Simulation summary

Crystal	Space group	Functional	Heat of formation [eV atom⁻¹]
CdSe2	#61	r²SCAN+rVV10	-0.45
Mg7Be15In2Te24	#1	HSEsol	-0.57
Fe6PtInN	#119	DFT (r2SCAN)	0.01
Sc2Co3Si4	Cmce	DFT (r2SCAN)	-0.68